Formula & Symmetry & Case & Functional & Result & measured \\
\hline
Li$_2$TlCl$_3$ & - & (010) film, approximately 8 Å thick, indexed in the ordered unit cell, with Cs on the outermost Tl sites & HISS+SOC & E$_{vac}$ − E$_{VBM}$ 6.79 eV & - \\
tetragonal La$_5$Ag$_2$Sn & I4/mcm, No. 140 & neutral La vacancy (14-fold site), 32-atom simulation cell, with respect to the elemental phases & r²SCAN & defect formation enthalpy ΔH$_f$ 1.28 eV & - \\
Zr2PdAl2 & P4/mbm & - & SevenNet-l3i5 (machine-learned potential) & lowest zone-center optical phonon frequency (negative if imaginary) 46.53 cm^-1 & - \\
orthorhombic NaAuGe & Imm2, No. 44 & neutral Ge vacancy, simulation box of 24 atoms & HSE & DOS near E$_F$ (about ±0.4 eV) 0.253 states/eV per atom & - \\
orthorhombic Ba$_5$Ag$_2$Sn & Fmmm, No. 69 & neutral Ag vacancy (site 1 of 2), simulation box of 32 atoms & GGA-PBEsol & DOS near E$_F$ (about ±0.4 eV) 0.998 states/eV per atom & - \\
tetragonal Rh$_3$Co$_5$ & I$\bar{4}$m2, No. 119 & - & SOGGA & DOS near E$_F$ (about ±0.4 eV) 1.467 states/eV per atom; electron spin polarization in an energy window around E$_F$ -29.49 %; largest atomic spin magnetic moment 1.758 μB & - \\
rhombohedral Sb & R-3m & - & PET-OMat-S (machine-learned potential) & modulus of rigidity (Hill average) 19.62 GPa; Hill-averaged Young's modulus 50.35 GPa; c$_{11}$ 79.63 GPa; c$_{12}$ 29.89 GPa; c$_{13}$ 26.83 GPa; c$_{33}$ 41.48 GPa & shear modulus = 20.7 GPa (A7), Young's modulus = 78 GPa (rhombohedral), C11 = 101.3 GPa (single crystal, 295 K), C12 = 32.2 GPa (α-As type), C13 = 29.2 GPa (single crystal, 295 K), C33 = 45 GPa (single crystal, 295 K) \\
monoclinic RhBi$_4$ & C2/m, No. 12 & neutral Bi vacancy, simulation box of 30 atoms & r²SCAN & DOS near E$_F$ (about ±0.4 eV) 0.508 states/eV per atom & - \\